Simulation summary

YRh2GaGe [P4/nmm] by r²SCAN => E_f -0.94 eV/atom
CaGd3Se4 [Cmmm] by r²SCAN (remark: not the ground state) => E_f -2.07 eV/atom
HfPt2S6 [P-31m] by rev-vdW-DF2 => E_f -0.81 eV/atom
Sc3Ti3FeBiSb [P-62c] by SevenNet-0 (machine-learned potential) => E_f -0.55 eV/atom
HgGeSe [P3m1] by mBEEF (remark: doubtful: it includes the strain energy of another functional's geometry) => E_f -0.03 eV/atom
ordered Ta1.5Nb0.5WAg [Pmm2] by MS-B86bl (remark: doubtful: it includes the strain energy of another functional's geometry) => E_f 0.17 eV/atom
Zr2TiTe6 [C2/m] by HSE06+D3(BJ) (remark: doubtful: it includes the strain energy of another functional's geometry) => E_f -0.94 eV/atom
ordered Zn0.25Hg0.75Te [Amm2] by vdW-DF => E_f -0.22 eV/atom
TaPCl [Cm] by MS0 (remark: doubtful: it includes the strain energy of another functional's geometry) => E_f -0.51 eV/atom
AgZn5 [F-43m] by HSE => E_f 0.01 eV/atom
Nb3Co2NiSi3 [P3m1] by r²SCAN => E_f -0.28 eV/atom
K2CdTiO4 [I-4] by HSE (remark: doubtful: it relaxed to a cell whose proportions differ from the given one's by over 8%) => E_f -2.13 eV/atom
Li2Ba2AsBi [Ama2] by BEEF-vdW (remark: doubtful: it includes the strain energy of another functional's geometry) => E_f -0.91 eV/atom
LiGeNO [Pmmn] by WC (remark: doubtful: it includes the strain energy of another functional's geometry) => E_f -1.09 eV/atom
BF2 [Fm-3m] by RPA@r2SCAN => E_f -0.01 eV/atom
Mg3Zn3S4Se2 [P3m1] by PET-MAD-S 1.6 (machine-learned potential) => E_f -1.26 eV/atom
Na3NiO2 [P4_2/mnm], spins ferromagnetic by GGA-PBEsol => E_f -1.06 eV/atom
SrTlO3 [Pm-3m] by SCAN => E_f -1.42 eV/atom
FeRuPt4Ni4 [P4mm] by GGA-PBEsol => E_f -0.04 eV/atom
Cu4Ge2Se3S3 [Pmm2], Pmm2 order with 50% unlike pairs by HSE (remark: doubtful: it includes the strain energy of another functional's geometry) => E_f -0.27 eV/atom
Cs4RbKSb2 [P-6m2] by r²SCAN => E_f -0.54 eV/atom
Pt2Zr2O [P4/mmm] by GGA-PBEsol => E_f -1.23 eV/atom
Hf3Mn2Co2 [C2/m] by SevenNet-0 (machine-learned potential) => E_f -0.07 eV/atom
SnHg5S3TeSe2 [Cm] by PET-OMat-S (machine-learned potential) => E_f -0.12 eV/atom
Mo3Ir2Cu3 [R32] by vdW-DF2 (remark: doubtful: it includes the strain energy of another functional's geometry) => E_f 0.18 eV/atom
Ni2CuSb [P4/mmm] by RPA@r2SCAN => E_f -0.10 eV/atom
AgMnZnAsTe4 [I-4] by AM05 (remark: doubtful: it includes the strain energy of another functional's geometry) => E_f -0.01 eV/atom
Ta4Mo2C3 [P3m1] by r²SCAN => E_f -0.54 eV/atom
InGa5N3As3 [Pmm2] by MS1 => E_f -0.13 eV/atom
CsLiGeF6 [P312] by PBEsol+D3 => E_f -3.00 eV/atom
MgHg3S2Se2 [R3m] by SevenNet-l3i5 (machine-learned potential) => E_f -0.45 eV/atom
Ba2LiO2F [R-3m] by GGA-PBEsol => E_f -2.65 eV/atom